α-quartz silica, B replacing Si next to P replacing Si, charge 0, C1 symmetry, local vibrational mode: the 3rd highest of 6, mainly a stretch of O-P by RPBE at r2SCAN's lattice (remark: its lab check passed, but had no case like this) => harmonic vibrational frequency 1258 cm⁻¹
diamond cubic Si (space group Fd-3m), Au on Si's site next to interstitial H, charge 0, Cs symmetry, local vibrational mode: the highest of 2, mainly a stretch of Au-H by r2SCAN (remark: the ground state's spin is unsure) => harmonic vibrational frequency 1567 cm⁻¹, ω_harm (64-site cell, 1 k-point) 1546 cm⁻¹, wavenumber ν̃ in the harmonic approximation for ²H on the defect's H site 1112 cm⁻¹